Calculated properties

With r²SCAN-D4//ωB97X-D3(BJ), we obtain for the gas-phase dissociative electron attachment e⁻ + RuF4 → RuF3⁻ + F (remark: not checked against measurements) a thermochemical threshold energy at 0 K of 1.30 eV.
Calculations on a Ga atom (bonded to 5 O; 3.89 Å from the defect) at interstitial H (charge -1; as H on metal; nearest metals Ga at 1.6 Å, Zn at 1.9 Å, Ga at 2.5 Å, Zn at 3.2 Å and Zn at 3.5 Å) in a-In–Ga–Zn–O with cation ratio In:Ga:Zn = 1:3:6 with DFT (r2SCAN) (remark: not checked against measurements; a learned potential made the glass; usually not the lowest form at this charge; without the cell's charged background, about 0.2 eV higher per unit of positive charge; with the core hole its sign may differ) yield an initial-state Ga 1s binding-energy shift (relative to its element's mean in the defect-free film) of 0.02 eV and an initial-state Ga 1s binding-energy shift (relative to the same atom without the defect) of -0.04 eV.
Calculations on gaseous MoH(CO)4⁻ (anion of: tetracarbonylhydridomolybdenum) with ωB97M-V//ωB97X-D3(BJ) yield a ground-state spin multiplicity of 1.
Calculations on the 24 In atoms in InGaZnO₄ with an amorphous structure (defect-free quenched configuration #1) with HSE06 on r²SCAN geometries (remark: such values missed their lab check, which had only other elements; a learned potential made the glass) yield a mean size of the quadrupole coupling C_Q of ¹¹⁵In (over all) of 226 MHz, a mean size of the quadrupole coupling C_Q of ¹¹⁵In (over the 16 bonded to 5 O) of 249 MHz and a mean size of the quadrupole coupling C_Q of ¹¹⁵In (over the 8 bonded to 6 O) of 180 MHz.
With PBE0-D3(BJ)//ωB97X-D3(BJ), we obtain for the Fe(OH)⁺ + OH + 2e⁻ channel in electron ionization of gas-phase Fe(OH)₂ (remark: not checked against measurements) a thermochemical threshold energy at 0 K of 12.05 eV.
With r²SCAN + spin-orbit coupling, we obtain for CaAuAl [Pnma, no. 62] (crystal structure from r2SCAN, cell edges b, a, c in order of increasing length) a mean Fermi velocity of 5.85 ×10⁵ m/s.
With transition-state theory on ωB97M-V//r²SCAN+rVV10, we obtain for the reaction O-H* + HfCp(OMe)3 → O-Hf(C5H5)(OMe)2* + MeOH (HfCp(OMe)3 = (cyclopentadienyl)trimethoxohafnium) on methyl-terminated amorphous SiO₂ with residual OH (2.8 Si-CH₃ and 1.4 OH per nm²), a model of SiOCH (cell footprint 1.45 nm², gas pressure set to 10 Pa) (remark: r2SCAN+rVV10 missed its lab check on sticking probabilities; one patch of a glass that a learned potential made; the slab may have a lower form) a Arrhenius activation energy of the reaction from the adsorbed state (250 °C) of 0.29 eV, a log10 of the rate constant of the reaction from the adsorbed state in s⁻¹ (250 °C) of 10.4, a log10 of the reverse rate constant in s⁻¹ (250 °C) of 7.7 and a log10 of the reaction probability per collision (250 °C) of -0.8.
Calculations on the surface step cyclo[CH(SiI₃)CHCHCHCH]* → cyclo[CH(SiI₂)CHCHCHCH]* + I* on the Si-terminated C54-TiSi₂(111) surface with harmonic transition-state theory on RPBE//rev-vdW-DF2 (remark: the barrier may be too low, as DFT didn't follow the whole path; the reactant is unbound in this method, so this means little) yield a log10 of the forward rate constant in s⁻¹ (200 °C) of 7.1, a log10 of the forward rate constant in s⁻¹ (300 °C) of 8.4 and a log10 of the forward rate constant in s⁻¹ (400 °C) of 9.3.
Calculations on a gain peak (mostly the Si-H stretch of SiH bonded to three Si) in the infrared difference spectrum (after less before, reacting groups only, field normal to the surface, 20 cm-1 line width) of the step Si-H* + RuCp2 → Si-Ru(C5H5)* + CpH on Si(100)-(2×1), with one H on each dimer atom (1.2 nm² cell) with r²SCAN+rVV10 (remark: the product may have lower forms) yield a harmonic wavenumber of 2136 cm-1.
With r²SCAN with semicore states, we obtain for an O atom (bonded to 3 Ga at 1.85 to 1.89 Å) in Ga₂O₃ with an amorphous structure (defect-free quenched configuration #4) (remark: such values missed their lab check; a learned potential made the glass) a quadrupole coupling C_Q of ¹⁷O of 5.52 MHz.
Calculations on substitutional Ag at a site 4.6 Å below the W(100) surface with RPBE on rescaled rev-vdW-DF2 geometries (remark: the same calculation in rev-vdW-DF2 missed its lab check on pure metals) yield a substitution energy (Ag taken from solid Ag, W returned to solid W) of 2.66 eV.
Calculations on polar orthorhombic (Pca21) HfO₂ with Ce on 6.25% of the cation sites (single-domain (001) epitaxial film at -3% in-plane biaxial strain, single Hf₃₀Ce₂O₆₄ SQS, 1 ∥ long axis, 3 ∥ polarization defined relative to the fluorite phase) with DFT-LDA (remark: not checked against measurements; functionals disagree widely) yield a piezoelectric constant e33 of -0.73 C/m².
Calculations on Y substituting for Si (Y(Si)) in β-Si₃N₄ (charge -2, spin 1/2, about Cs symmetry, nucleus: Si with 4 N at 1.65 to 1.81 Å, 2.9 Å from the atom with the most spin, mean of 2 alike) with r²SCAN on HSE06 geometries (remark: this charge is never the stable one) yield a net spin on the atom (in its Voronoi cell) of 0.159 electrons.
With rev-vdW-DF2, we obtain for cyclo[CH2CH2CH2CH2CH] adsorbed on Si-terminated ZrSi2(021) (axes c < a < b) a shortest bond from adsorbate C to surface Si of 1.94 Å, a shortest bond from adsorbate C to surface Zr of 2.87 Å, a shortest bond from adsorbate H to surface Zr of 2.23 Å and a longest C-C bond length within the adsorbate of 1.55 Å.
With r²SCAN+rVV10, we obtain for a substrate-free ZrO₂ film 10 cation layers thick, cut parallel to the (-111) plane of the monoclinic P21/c crystal (clean slab) (remark: not checked against measurements; the k-mesh can miss a band edge) an ionisation energy (mean of both faces) of 6.85 eV, an electron affinity (mean of both faces) of 3.01 eV and a calculated band gap (counting any surface states) of 3.9 eV.
With hybrid DFT (HSE06), we obtain for interstitial H near the interface of nitrided SiO2 on 4H-SiC(11-20) (3.8 Å into the 4H-SiC from interface 2, bonded to 1 C + 1 Si at charge +1, bonded to 3 Si at charge -1, Fermi level at the VBM of 4H-SiC, against H2 molecules) (remark: one site in one model; not checked against measurements) a formation energy (charge +1) of 0.56 eV, a formation energy (charge 0) of 3.01 eV and a formation energy (charge -1) of 4.17 eV.